Simulation summary

Crystal & Space group & Case & Functional & Remark & Result \\
\hline
ZnSiO3 & C2/m & neutral Zn vacancy, 30-atom cell, from the pure elements & AM05 & doubtful: it includes the strain energy of another functional's geometry & formation energy E_f 5.15 eV \\
monoclinic Sn2Si3Ge5 & Cm & antimony at the silicon position (site 1 of 2), sublattice concentration 1/9 & r2SCAN & - & unit-cell edge length a 7.107 Å; unit-cell edge length b 20.53 Å; cell parameter along the c axis 4.142 Å; mean distance between the dopant and its 4 nearest neighbours 2.666 Å; change in average atomic volume 3.040 % \\
Ti3VC2N2 & R3m & - & PBEsol & - & DOS within ~0.4 eV of EF 0.399 states/eV per atom \\
tetragonal B8As4Bi3Sb & I-4m2 & - & PBE & - & hole effective mass (harmonic mean over directions) 0.192 m0; mixing energy relative to B2AsSb and B2AsBi in the P-4m2 structure 3.110 meV/atom \\
CrB-type NbB & Cmcm & (001) surface, 4.8 Å film & PBE & - & mean nearest-neighbour (NN) spacing 2.066 Å; slab thickness between the outermost nuclei 3.044 Å; minimum interatomic distance 1.786 Å \\
scheelite-type CaZnF4 & - & - & r2SCAN & - & calculated bandgap 6.02 eV \\
fluorite-type CoSi2 & Fm-3m & (110) surface, 15.0 Å film & PBE & doubtful: it includes the strain energy of another functional's geometry & surface formation energy 1.69 J m⁻² \\
Janus PtSSe & P3m1 & sheet, 4-layer stack & LDA & doubtful & work function 5.83 eV \\